Computed values

According to RPA@r2SCAN, ZrFe$_{2}$Ge (space group Fm$\bar{3}$m) has an E$_{form}$ of -0.3 eV per atom.
At the r²SCAN level, Mg$_{2}$GeO$_{4}$ (space group Imma) shows an E$_{form}$ of -2.6 eV per atom.
According to r²SCAN, NbCo$_{4}$Ge$_{5}$ (space group P4/mmm) (remark: doubtful: it includes the strain energy of another functional's geometry) has an E$_{form}$ of 0.1 eV per atom.
At the PBEsol level, ZrCd$_{2}$ (space group I4$_{1}$/amd) shows an E$_{form}$ of -0.1 eV per atom.